First-principles data

a (010)-oriented Au$_{2}$Ag$_{12}$In$_{5}$ surface (C2/m) (7.7 Å slab) was studied in HSE06 hybrid DFT, where its work function equals 4.29 eV.
a (100)-oriented Ti$_{2}$Ag$_{3}$ surface (P4/nmm) (8.3 Å slab) was studied in r2SCAN meta-GGA, where its work function equals 3.89 eV.
a (11$\bar{2}$0)-oriented VW$_{2}$CN$_{2}$ surface (P$\bar{6}$m2) (7.1 Å slab) was studied in DFT (PBEsol), where its work function equals 4.70 eV.
Within DFT (PBEsol), a (100)-oriented La$_{2}$Pt$_{2}$In surface (P4/mbm) (7.8 Å slab) is found to have a work function of 2.73 eV.
Within r2SCAN+SOC, a (110)-oriented MgZrPdAg surface (F$\bar{4}$3m) (4.6 Å slab) is found to have a work function of 4.01 eV.
a (100)-oriented Ca$_{3}$Ag$_{2}$ surface (P4/mbm) (16.0 Å slab) was studied in r2SCAN+SOC, where its work function equals 2.89 eV.
Within HSE06 hybrid DFT, a (11$\bar{2}$0)-oriented Mg$_{4}$Ag$_{3}$Ge surface (R$\bar{3}$m) (7.0 Å slab) (remark: doubtful) is found to have a work function of 3.89 eV.
Within PBEsol+D3, a (10$\bar{1}$0)-oriented LaAg$_{3}$Sb$_{2}$ surface (P$\bar{3}$m1) (8.0 Å slab) is found to have a work function of 4.08 eV.
Within BLYP, a (10$\bar{1}$0)-oriented SnGe$_{3}$ surface (R$\bar{3}$) (9.0 Å slab) is found to have a work function of 4.03 eV.
A (001) surface slab of Nb$_{2}$W (roughly 10 Å in thickness, outermost Nb sites occupied by Si) was studied in vdW-DF, where its work function equals 4.60 eV.
Within r2SCAN meta-GGA, the (11-20) surface of RhTeS2 (R-3m) (7.1 Å film) is found to have a work function of 5.11 eV.
a (010)-oriented Y$_{6}$GeTe$_{3}$Se$_{2}$ surface (C2/m) (12.4 Å slab) was studied in WC, where its work function equals 2.61 eV.
Within DFT (PBEsol), a (100) surface slab of LaCoNiAs$_{2}$ (roughly 8 Å in thickness, outermost La sites occupied by Pr) is found to have a work function of 4.12 eV.
Within DFT-LDA, a free-standing 2D crystal of HfNb$_{2}$Te$_{6}$ (C2/m) (2 ML) is found to have a work function of 5.07 eV.
Within vdW-DF-C09, a (100)-oriented lanthanum cobalt oxyphosphide surface (P4/nmm) (3.9 Å slab) is found to have a work function of 3.84 eV.
A sheet of H2CoO2 (P-3m1) (3 layers) was studied in rMGGAC (remark: doubtful: the run may have ended in a false, metastable or unconverged electronic or spin state), where its work function equals 1.68 eV.